Compound & Case & Theory & Electronic (clamped-ion) part of the piezoelectric coefficient e33 [C/m²] & Internal-strain contribution to the piezoelectric constant e33 [C/m²] & Clamped-ion C33 [GPa] \\
\hline
Pca2₁ HfO$_{2}$ with Ca on 6.25% and W on 6.25% of the cation sites & stress-free, one quasi-random Hf28Ca2W2O64 cell, single domain, axis 1 the long one and 3 along the polarization as counted from fluorite & r2SCAN+rVV10 & 0.61 & -2.07 & 449 \\
Pca2₁ ZrO$_{2}$ with Y on 6.25% and Mo on 3.12% of the cation sites & stress-free, one quasi-random Zr29Y2MoO64 cell, single domain, axis 1 the long one and 3 along the polarization as counted from fluorite & r2SCAN+rVV10 & 0.65 & -2.54 & 419 \\
cation–anion codoped Pca2₁ Hf$_{0.5}$Zr$_{0.5}$O$_{2}$ (Al on 3.12% of cation sites, H on 1.56% of anion sites) & stress-free, one quasi-random Zr16Hf15AlO63H cell, single domain, axis 1 the long one and 3 along the polarization as counted from fluorite & r2SCAN+rVV10 & 0.62 & -2.27 & 434 \\
HfO$_{2}$ (polar orthorhombic Pca2₁) doped with Be on 3.12% of the cation sublattice and charge-balanced by vacancies on 1.56% of O sites & (111) film at -2% biaxial strain, one quasi-random Hf31BeO63 cell, single domain, axis 1 the long one and 3 along the polarization as counted from fluorite & r2SCAN+rVV10 & 0.60 & -2.52 & 471 \\